Simulation summary

rubidium calcium cadmium fluoride (Rb2CaCdF6) (space group Fm-3m, no. 225), cadmium-site mercury (HgCd), 1 in every 4 substituted; PET-OMat-S (machine-learned potential); ΔE_sub: 2.47 eV